Calculated properties

bare m-HfO2(-111) surface, surface Hf atom (bonded to 6 O, and to As of the adsorbate; 1.1 Å below the adsorbate-free surface's top heavy atom) beside intact adsorbed AsH3, surface concentration Γ = 0.76 nm⁻²; HSE06 ΔSCF on r²SCAN+rVV10 geometries (remark: its lab check passed, but had no case like this; its calibration, in a metal, may not carry over; less sure for a transition metal in a compound); binding energy Eb of the hafnium 4f7/2 level with respect to the vacuum level of the surface without adsorbates (calibrated to one measured line): 21.75 eV